DFT results

## SrBiCuS3 (Cmcm)
DFT-LDA results
remark: doubtful
me*: 0.33 m_0